Calculated properties

| formula | symmetry | system | functional | remark | result |
|---|---|---|---|---|---|
| In₄ScAlAs₂N₄ | P3m1, No. 156 | - | DFT-PBEsol | - | density of states within about 0.4 eV of the Fermi level 0.239 states/eV per atom; energy of mixing from In4ScAlN6 and In4ScAlAs6 in the P3m1 structure 212.5 meV/atom |
| Zr₂AlN | P6₃/mmc, No. 194 | O_N defect, 12.5% O-doped | DFT (LDA) | - | density of states within about 0.4 eV of the Fermi level 0.397 states/eV per atom |
| SnSi₃C₂Ge₂ | P3m1, No. 156 | - | DFT-r2SCAN | doubtful | density of states within about 0.4 eV of the Fermi level 0.093 states/eV per atom |
| Ta₄Nb₂N₃ | C2/m, No. 12 | Sb_Ta defect, 8.33% Sb-doped | DFT-r2SCAN | - | density of states within about 0.4 eV of the Fermi level 0.378 states/eV per atom |
| Ta₃V₃B₄ | P2/m, No. 10 | - | DFT-PBEsol | - | density of states within about 0.4 eV of the Fermi level 0.363 states/eV per atom |
| ordered NiGe₀.₂₅Si₀.₇₅ | Pm, No. 6 | - | DFT (LDA) | - | density of states within about 0.4 eV of the Fermi level 0.270 states/eV per atom |
| NbWSe₂Te₂ | P3m1, No. 156 | - | PBE+D3(BJ) | doubtful: the average over energy may be far from the value at the Fermi level itself, and can even change the other way | density of states within about 0.4 eV of the Fermi level 0.458 states/eV per atom |
| InCu₃O₂ | R3̄m, No. 166 | Pb_Cu defect, 16.7% Pb-doped | DFT-r2SCAN | doubtful | density of states within about 0.4 eV of the Fermi level 0.209 states/eV per atom |
| HfZr₂N₃ | Pmmn, No. 59 | - | DFT-PBE | - | density of states within about 0.4 eV of the Fermi level 0.321 states/eV per atom |
| Al3In | I4/mmm | - | DFT-r2SCAN | - | density of states within about 0.4 eV of the Fermi level 0.424 states/eV per atom |
| WC-type TaN | - | - | DFT-PBE | - | density of states within about 0.4 eV of the Fermi level 0.050 states/eV per atom |
| MgGeNSb | P3m1, No. 156 | - | DFT-r2SCAN | - | density of states within about 0.4 eV of the Fermi level 0.050 states/eV per atom |